* ZrWO5 (space group I4mm, No. 107): LDA theoretical Eg 1.3 eV
* GaSe, sheet: PBE+D3(BJ) theoretical Eg 2.0 eV